First-principles data

Pt3SiGe [Cmcm] by r2SCAN (remark: doubtful: it includes the strain energy of another functional's geometry) => formation energy from the elements -0.57 eV per atom
CdI2-type PdTe2 by RPBE => D(E) averaged from about 0.2 eV below to about 0.2 eV above E_F 0.501 states/eV per atom